DFT results

## monoclinic HZO (C2/m)
DFT (r2SCAN) results
ΔE_f: -3.69 eV/atom

## rhombohedral KIn2AsSe2 (R3m)
r²SCAN+rVV10 results
ΔE_f: -0.64 eV/atom